Computed values

*CH3CHOH → *CH2CHOH + *H over Mo(110) was studied in rev-vdW-DF2 (remark: this method missed its lab check), where its intrinsic activation energy of the surface step, from the adsorbed reactant equals 0.37 eV.
Within ωB97X-D3(BJ), gaseous i-C3F7OCH3 (name: heptafluoroisopropyl methyl ether) is found to have a ZPVE of 2.265 eV.
Within r²SCAN, an O atom (bonded to 1 In, 1 Ga and 2 Zn; 2.48 Å from the defect) at an O vacancy holding one H (charge +1; as H on metal; the missing O was bonded to 2 In and 2 Zn; nearest metals Zn at 1.8 Å, Zn at 1.9 Å, In at 2.2 Å, In at 2.6 Å and Ga at 3.4 Å) in amorphous InGaZnO_x (In/Ga/Zn molar ratio 2/1/2) (remark: not checked against measurements; a learned potential made the glass; without the cell's charged background, about 0.2 eV higher per unit of positive charge; with the core hole its sign may differ) is found to have an initial-state oxygen 1s core-electron binding energy minus its mean value in the film without defects of 0.59 eV and an O 1s binding energy shift in the initial-state approximation, relative to the same atom without the defect of 0.23 eV.
Iron incorporated on the boron sublattice in cubic BP was studied in r2SCAN with HSE06 band edges (remark: unreliable, as a larger cell changes the relaxation energy greatly; this method missed its lab check on levels), where its mean energy of the phonons coupled to electron capture by a center of charge +1 equals 50 meV.
Within ωB97M-V//ωB97X-D3(BJ), the gas-phase dissociation BH2(OEt)⁺ → BH(OEt) + H⁺ (remark: not checked against measurements) is found to have an energy change on dissociation at 0 K of 7.82 eV.
the reaction Ru(tmm)(CO)2* → Ru(tmm)(CO)* + CO* on Ru(0001) (tmm: trimethylenemethane) was studied in harmonic transition-state theory on RPBE//rev-vdW-DF2 (remark: the barrier may be too low, as DFT didn't follow the whole path), where its log10(k_f/s⁻¹) at 200 °C equals 9.1, its log10(k_f/s⁻¹) at 300 °C equals 9.8, its log10(k_f/s⁻¹) at 400 °C equals 10.4 and its log10(k_rev/s⁻¹) at 300 °C, per site at unit coverages equals 6.4.
Within non-spin-polarized r2SCAN+rVV10//rev-vdW-DF2, the reaction TaI* → Ta* + I* on TaSi2(10-12) (remark: the same calculation in rev-vdW-DF2 missed its lab check; these minima needn't be the lowest) is found to have an intrinsic forward barrier from the minimum immediately before the transition state of 0.943 eV and a reverse activation energy relative to the adjacent product-side local minimum of 0.069 eV.
the gas-phase reaction Nb(iBu)F4 → NbF4 + iBu was studied in a collision-limit estimate on CCSD(T)//PBE0-D3(BJ) (remark: not checked against measurements), where its log10 of the upper limit to the high-pressure-limit rate constant (s⁻¹) at 200 °C equals -5.6, its log10 of the upper limit to the high-pressure-limit rate constant (s⁻¹) at 300 °C equals -1.1 and its log10 of the upper limit to the high-pressure-limit rate constant (s⁻¹) at 400 °C equals 2.0.
Within PBEsol + harmonic transition-state theory on rescaled r2SCAN geometries and vibrations, O migration by the interstitial mechanism in Ni3Si in Pm-3m (under 1 bar of O2, as if the solution stayed dilute and no compound formed) (remark: not checked against measurements) is found to have a log10 P (permeability in atoms/m/s, T = 100 °C) of -5.9, a log10 P (permeability in atoms/m/s, T = 400 °C) of 4.7 and a log10 P (permeability in atoms/m/s, T = 800 °C) of 9.8.
the gas-phase dissociative electron attachment e⁻ + AlH2Ph → AlH2 + Ph⁻ was studied in r2SCAN-D4//ωB97X-D3(BJ) (remark: not checked against measurements), where its thermochemical threshold E_th(0 K) equals 2.81 eV.
subsurface interstitial O under the Ta(110) surface (1.6 O atoms/nm², most stable site 2.15 to 4.3 Å deep) was studied in RPBE on rescaled rev-vdW-DF2 geometries (remark: the same calculation in rev-vdW-DF2 missed its lab check on pure metals), where its E_abs (O reference: H2O(g) − H2(g), exothermic if < 0) equals -0.88 eV and its E − E(O on surface) equals 1.50 eV.
The boron–vacancy complex (B_Si–Vac_Si) in zinc blende SiGe in F-43m (an ordered alloy, charge 0, spin 1/2, about Cs symmetry, nucleus: Si with 4 Ge at 2.39 to 2.44 Å, 5.91 Å from the atom with the most spin, mean of 2 alike) was studied in HSE06 (remark: the isotropic part lacks core polarization), where its isotropic ²⁹Si hyperfine parameter A_iso equals -16.1 MHz and its anisotropic part b of the silicon-29 hyperfine interaction (where A∥ = a + 2b) equals -4.26 MHz.